Within RPBE ΔSCF on r2SCAN+rVV10 geometries, a surface Ir atom (bonded to 9 Ir, and to C of the adsorbate; 1.2 Å below the adsorbate-free surface's top heavy atom) beside intact adsorbed CpH on 0.25 ML O(fcc)/Ir(111)-(2×2) (coverage 0.98 per nm²) (remark: its lab check passed, but had no case like this; a bond of the surface opens) is found to have a core-level Ir 4f7/2 binding energy (from the Fermi level, calibrated to one measured line) of 60.60 eV and a core-level Ir 4f7/2 binding-energy shift (relative to the substrate's own line) of -0.20 eV.